First-principles data

formula; space group; system; method; remark; average Fermi velocity [10⁵ m/s]
tetragonal InCu; P4/mmm; relaxed from Cmmm; DFT-r2SCAN; doubtful; 12.06